{"formula": "CdSe6Br2", "sg": "C2/m", "xc": "r2SCAN+rVV10 shifted to the HSE06 gap", "index of refraction along c at a wavelength of 589 nm": 2.73, "refractive index n at 589 nm for polarisation normal to (100)": 2.81, "RI at 589 nm (along b)": 2.99}
{"formula": "Ca3AsP2", "sg": "P-62m", "xc": "r2SCAN+rVV10", "mean atoms-in-molecules (AIM) basin volume for Ca [Å³]": 14.5, "mean atoms-in-molecules (AIM) basin volume for As [Å³]": 36.1, "mean atoms-in-molecules (AIM) basin volume for P [Å³]": 34.1}
{"formula": "CaIn4Se7 (calcium indium selenide)", "sg": "Pmn21", "xc": "r2SCAN+rVV10", "Pugh ratio (K/G)": 1.85, "longitudinal sound velocity v_L [km/s]": 2.63, "S-wave velocity V_S [km/s]": 1.47, "mean acoustic wave velocity [km/s]": 1.64, "Debye characteristic temperature [K]": 155, "minimum lattice thermal conductivity [W/(m·K)]": 0.31}
{"formula": "Sr6PtCu", "sg": "P-31c", "xc": "r²SCAN", "bulk modulus K [GPa]": 18}
{"formula": "ordered Ba0.5Sr0.5MgSn", "sg": "P-3m1", "xc": "HSE06", "computed E_gap with SO coupling [eV]": 0.00}
{"formula": "KCa2AcTe4 (potassium calcium actinium telluride)", "sg": "P2/m", "xc": "r2SCAN+rVV10 shifted to the HSE06 gap", "n(0)": 2.44, "electronic part of the relative permittivity (ε_el)": 5.97, "index of refraction n for 589 nm light": 2.67, "optical birefringence (λ → ∞)": 0.070, "birefringence (λ = 589 nm)": 0.100, "threshold energy for direct absorption of 1 per micrometer [eV]": 2.73}
{"formula": "SrLaAuTe3", "sg": "Pnma", "xc": "r2SCAN+rVV10", "distance between the nearest gold and tellurium atoms [angstrom]": 2.69, "distance between the nearest lanthanum and tellurium atoms [angstrom]": 3.25, "distance between the nearest strontium and tellurium atoms [angstrom]": 3.37}
{"formula": "TaMnAl2", "sg": "P4mm", "xc": "r²SCAN", "tantalum 5d density of states at the Fermi energy per eV per tantalum atom": 0.66, "manganese 3d density of states at the Fermi energy per eV per manganese atom": 0.52, "aluminum 3p density of states at the Fermi energy per eV per aluminum atom": 0.17}
{"formula": "SrMo(BO3)2", "sg": "R-3", "xc": "r2SCAN+U", "effective density of states at the valence band edge at 300 K [per cm³]": 9.4e+20, "energy separation to the next valence band of the same spin [eV]": 0.00, "splitting between the highest spin-up and highest spin-down valence states [eV]": 1.36}
{"formula": "MnGeF6", "sg": "P21/c", "xc": "r2SCAN+U", "Pugh ratio (K/G)": 0.98, "longitudinal sound velocity v_L [km/s]": 3.94, "S-wave velocity V_S [km/s]": 2.59, "mean acoustic wave velocity [km/s]": 2.84, "Debye characteristic temperature [K]": 358, "minimum lattice thermal conductivity [W/(m·K)]": 0.91}
{"formula": "Cs2Sr2BiAs (cesium strontium bismuth arsenide)", "sg": "P4mm", "xc": "r2SCAN with spin–orbit coupling", "hole-band spin splitting [meV]": 0.00, "spin splitting Δ_CB [meV]": 0.00, "SOC-induced spin-splitting parameter α (conduction band) [eV Å]": 0.15}
{"formula": "TiO", "sg": "P1", "xc": "r2SCAN+U", "elastic stiffness C44 [GPa]": 105, "elastic stiffness C55 [GPa]": 97.2, "elastic stiffness C66 [GPa]": 114, "elastic stiffness C14 [GPa]": 9.5, "elastic stiffness C15 [GPa]": 22.1, "elastic stiffness C16 [GPa]": 16.6}
{"formula": "AcOF", "sg": "R-3m", "xc": "r²SCAN", "hole effective mass m_h* in the (001) plane [m0]": 1.4}
{"formula": "LaAcH6 (lanthanum actinium hydride)", "sg": "R-3m", "xc": "r²SCAN", "ΔE_f [eV atom⁻¹]": -0.7}
{"formula": "MgZrTi2N", "sg": "P4/mmm", "xc": "r²SCAN", "lightness in the CIE L*a*b* color space": 77, "a* coordinate in CIELAB color space": -2, "color parameter b*": 2, "colour coordinate C* (CIELAB)": 3}
{"formula": "BaZn2SnCl8", "sg": "P-3", "xc": "r2SCAN+rVV10", "mean atoms-in-molecules (AIM) basin volume for Ba [Å³]": 29.3, "mean atoms-in-molecules (AIM) basin volume for Zn [Å³]": 12.2, "mean atoms-in-molecules (AIM) basin volume for Sn [Å³]": 23.1, "mean atoms-in-molecules (AIM) basin volume for Cl [Å³]": 30.2}
{"formula": "CsNa3Sr4Cl12", "sg": "Im-3", "xc": "HSE06", "computed E_g (direct) [eV]": 6.59, "computed E_gap with SO coupling [eV]": 6.53}
{"formula": "LaAu3Zn4", "sg": "P4/mmm", "xc": "r²SCAN", "La 5d orbital occupancy per atom": 2.3, "La 5d-band center vs. E_F (occupied states) [eV]": -2.61, "La 4f orbital occupancy per atom": 0.2, "La 4f-band center vs. E_F (occupied states) [eV]": -1.95, "Au 5d orbital occupancy per atom": 9.7, "Au 5d-band center vs. E_F (occupied states) [eV]": -5.10}
{"formula": "CoTa2S6 (cobalt tantalum sulfide)", "sg": "C2/m", "xc": "r2SCAN+rVV10", "elastic stiffness C46 [GPa]": -3.9}
{"formula": "Ba3ZnU2O9 (barium zinc uranium oxide)", "sg": "P-3m1", "xc": "r2SCAN+U", "c-axis hole effective mass [m0]": 45}
{"formula": "intermetallic Fe3Co4Rh", "sg": "P4/mmm", "xc": "r²SCAN", "Co local moment [μB]": 2.01, "Rh local moment [μB]": 0.95}
{"formula": "PuIrIn5", "sg": "P4/mmm", "xc": "r²SCAN", "absolute local spin moment on Pu including SOC [μB]": 5.01}
{"formula": "Sr3Ca4Zn", "sg": "P4/mmm", "xc": "r²SCAN", "net magnetic moment μ [μB/atom]": 0.1}
{"formula": "La2ZrN2S2", "sg": "I4/mmm", "xc": "r²SCAN", "G-modulus [GPa]": 68.3, "Young's modulus (Y) [GPa]": 172, "Poisson's ratio (μ)": 0.26, "mass per unit volume [g/cm^3]": 5.69, "bulk modulus B [GPa]": 115, "universal elastic anisotropy index": 0.65}
{"formula": "PbCo2Cl6 (lead cobalt chloride)", "sg": "C2/m", "xc": "r2SCAN+U+rVV10", "distance between the nearest cobalt and chlorine atoms [angstrom]": 2.24, "distance between the nearest lead and chlorine atoms [angstrom]": 2.84}
{"formula": "C21H14ClFO2", "sg": "P-1", "xc": "r2SCAN+rVV10", "ΔE_f [eV atom⁻¹]": -0.1}
{"formula": "BaPbMgBr6 (barium lead magnesium bromide)", "sg": "P-31c", "xc": "r2SCAN+rVV10", "centroid of the occupied Br 4p PDOS (E_VBM = 0) [eV]": -1.51}
{"formula": "RbSnCl3 (rubidium tin chloride)", "sg": "Pnma", "xc": "r2SCAN+rVV10", "computed lowest direct bandgap including spin-orbit interaction [eV]": 3.48}
{"formula": "intermetallic FeCo2", "sg": "Cmcm", "xc": "r²SCAN", "unscreened Drude ħω_p [eV]": 7.44, "minimum unscreened ħω_p over polarizations [eV]": 7.16, "lowest plasmon energy ħω_pl [eV]": 8.77, "Q_LSP (−ε′/ε″) at 633 nm": 0.14, "total solar absorptance of an opaque surface [%]": 33, "luminous transmittance of a 10 nm thick film [%]": 26}
{"formula": "Mo3N2", "sg": "R-3m", "xc": "r²SCAN", "product of resistivity and electron mean free path along the least favourable axis [×10⁻¹⁶ Ω m²]": 11.9}
{"formula": "BaIrSb2 (barium iridium antimonide)", "sg": "R-3m", "xc": "r2SCAN+rVV10", "average volume per atom [Å³ per atom]": 27}
{"formula": "NiV3S6", "sg": "P-1", "xc": "r²SCAN", "density of states at the Fermi energy [per eV per atom]": 0.42}